Simulation summary

We ran transition-state theory on rev-vdW-DF2//r2SCAN+rVV10 on the reaction C3H9OSi* + H* → C3H10OSi at a full inhibitor layer of (dimethylamino)trimethylsilane (bound by SiMe3(NMe2) + H* → SiC3H9* + C2H7N; 2.7 per nm²) on a-Al2O3 with a surface OH coverage of 7.2 per nm² (supercell area of 1.11 nm²) (remark: r2SCAN+rVV10 missed its lab check on layers' densities and losses; one patch of a glass that a learned potential made; the slab has a lower form) and found that its Arrhenius activation energy E_a,f of the forward step, T = 250 °C is 0.41 eV, its log10 of the forward rate coefficient in s⁻¹ at 250 °C is 8.9, its Arrhenius activation energy of the gaseous product's desorption step, 250 °C is 1.06 eV and its base-10 logarithm of the product desorption rate constant in s⁻¹ at 250 °C is 8.9. We ran transition-state theory on r2SCAN+rVV10 on the reaction C6H6N* + H* → aniline at a full inhibitor layer of aniline (bound by aniline + OH* → C6H6N* + H2O; 4.2 per nm²) on amorphous HfO2 with 6.7 OH per nm² (1.19 nm² cell) (remark: this method missed its lab check on layers' densities and losses; a higher saddle may lie on the way; an unconfirmed saddle; one patch of a glass that a learned potential made; with estimated vibrations) and found that its Arrhenius activation energy E_a,f of the forward step, T = 250 °C is 0.72 eV, its common logarithm of the preexponential factor (in s⁻¹) of the forward rate constant at 250 °C is 13.5, its log10 of the forward rate coefficient in s⁻¹ at 250 °C is 6.5 and its log10(k_rev/s⁻¹) at 250 °C is 2.8. We ran transition-state theory on r2SCAN+rVV10 on the reaction C3H9OSi* + H* → C3H10OSi at a full inhibitor layer of hexamethyldisilazane (bound by SiMe3(NHSiMe3) + H* → SiC3H9* + SiC3H11N; 2.8 per nm²) on a-SiO2 with a surface OH coverage of 4.1 per nm² (supercell area of 1.45 nm²) (remark: this method missed its lab check on layers' densities and losses; a lower path may exist; an unconfirmed saddle; one patch of a glass that a learned potential made; the slab has a lower form; with estimated vibrations) and found that its Arrhenius activation energy E_a,f of the forward step, T = 250 °C is 1.53 eV, its common logarithm of the preexponential factor (in s⁻¹) of the forward rate constant at 250 °C is 13.5, its log10 of the forward rate coefficient in s⁻¹ at 250 °C is -1.3 and its log10(k_rev/s⁻¹) at 250 °C is 11.4.